According to G0W0+BSE, MgCN2 (R-3m) (-1% uniaxial strain along [0001]) has a binding energy of the lowest zero-momentum exciton of 1.308 eV and a n(589 nm) with excitonic effects of 1.828.

According to HSE06, Be4ZrTi (Immm) (-1% biaxial strain in the (001) plane) has a wavenumber of the lowest-lying optical phonon at the Brillouin zone centre (negative if imaginary) of 106.2 cm⁻¹.